Computed values

| crystal | space group | system | theory | remark | result | experiment |
|---|---|---|---|---|---|---|
| pyrochlore-type indium disilicate | - | - | HSE | - | theoretical widest band gap in the vicinity of the Fermi level 3.735 eV; theoretical HOMO-LUMO gap 3.735 eV | - |
| Sr3In2P4 | Pnnm | - | B3PW91 | - | theoretical widest band gap in the vicinity of the Fermi level 1.751 eV; theoretical HOMO-LUMO gap 1.751 eV | - |
| wurtzite-kesterite copper zinc silicon sulfide | - | - | MS0 | - | theoretical widest band gap in the vicinity of the Fermi level 2.197 eV; theoretical HOMO-LUMO gap 2.197 eV | Cu2ZnSiS4 (orthorhombic wurtz-stannite, Pmn21): optical gap 3.25 eV (optical band edge) |
| BaSiO3 | P212121 | Ge substituting for Si, 1 in 8 | HSE | - | theoretical widest band gap in the vicinity of the Fermi level 6.137 eV; theoretical HOMO-LUMO gap 6.137 eV | - |
| monoclinic LaCuO3 | P2_1/c | neutral La-site vacancy (VLa), 40-atom host supercell | HSE | doubtful: the cell isn't fully relaxed | theoretical widest band gap in the vicinity of the Fermi level 1.520 eV; theoretical HOMO-LUMO gap 1.520 eV; net μ_spin per cell 3 μB; largest on-site spin moment 0.804 μB | - |
| hexagonal silver aluminate (AgAlO2) | P6_3/mmc | B at the Al position (BAl), substituted fraction x = 1/8 | HSE | - | theoretical widest band gap in the vicinity of the Fermi level 2.617 eV; theoretical HOMO-LUMO gap 2.617 eV | undoped AgAlO2 (β, cristobalite type): band gap 2.95 eV |
| delafossite cuprous aluminate | R-3m | - | DD-r2SCANH | - | theoretical widest band gap in the vicinity of the Fermi level 3.960 eV; theoretical HOMO-LUMO gap 3.960 eV | - |
| rhombohedral NaLi2InF6 | R3 | Mg at the Li position (MgLi) (site 1 of 2), substituted fraction x = 1/8 | HSE | - | theoretical widest band gap in the vicinity of the Fermi level 6.887 eV; theoretical HOMO-LUMO gap 0.000 eV | - |